First-principles data

Within HSE06 hybrid DFT, Sc4CSeS2 (Imma) (Imma order with 62% unlike pairs) (remark: doubtful: it includes the strain energy of another functional's geometry) is found to have a ΔH_f of -1.7 eV/atom.

Zn2CuMgO4 (No. 121) (4 GPa) was studied in r2SCAN meta-GGA, where its unit-cell parameter a equals 4.434 Å, its cell length c equals 9.327 Å, its crystal density equals 5.119 g/cm^3, its mean nearest-neighbour distance equals 1.951 Å, its shortest Cu–X distance (X in the first shell) equals 1.963 Å and its largest Cu–ligand distance in the first coordination shell equals 1.963 Å.

PtHf3S2Se6 (No. 10) was studied in rev-vdW-DF2, where its ΔH_f equals -1.1 eV/atom.

GaPd2Ba (No. 166) was studied in r2SCAN meta-GGA, where its unit-cell parameter a equals 4.421 Å, its crystal density equals 7.367 g/cm^3, its mean nearest-neighbour distance equals 2.774 Å and its largest Ba–ligand distance in the first coordination shell equals 3.786 Å.

CrRu2MgZn (Pmmn) (+2.25% biaxial strain in the (100) plane) was studied in r2SCAN meta-GGA, where its largest Cr–ligand distance in the first coordination shell equals 3.158 Å and its ε_zz (z normal to the (100) plane) equals -1.807 %.

CdHgZn2Te4 (Pm) was studied in SevenNet-l3i5+D3(BJ) (machine-learned potential), where its arithmetic mean of the Voigt and Reuss shear moduli equals 14.06 GPa, its polycrystalline Young's modulus (Hill) equals 38.05 GPa, its Poisson's ratio (Voigt–Reuss–Hill average) equals 0.353, its v_L (polycrystal) equals 3.134 km/s, its polycrystalline shear wave velocity equals 1.493 km/s and its Debye temperature derived from elastic moduli equals 158.5 K.

AlCu2Co2Ni (No. 44) was studied in PET-OMat-S (machine-learned potential), where its ΔH_f equals 0.0 eV/atom.

In3Pd2 (No. 164) (-1.2% isotropic strain within the (0001) plane) was studied in DFT (PBEsol) (remark: doubtful), where its E_strain equals 3.605 meV atom⁻¹.

Within vdW-DF-cx, C8H10 (Pbca) (-1.5% biaxial strain in the (100) plane) is found to have a computed lowest direct band-gap energy E_dir of 5.774 eV.

Ga2Mg2O5 (No. 194) was studied in r2SCAN meta-GGA (remark: doubtful), where its hole effective mass m_h* harmonically averaged over directions equals 3.094 m_e.

Within r2SCAN meta-GGA, Sc6Mg2O (No. 225) (-4.5% isotropic strain within the (110) plane) is found to have a computed band-gap energy of 0.0 eV.

AuAlSiO4 (I-4) was studied in DFT (PBEsol) (remark: without LO-TO splitting), where its highest-frequency Γ mode without LO–TO splitting equals 950 cm⁻¹.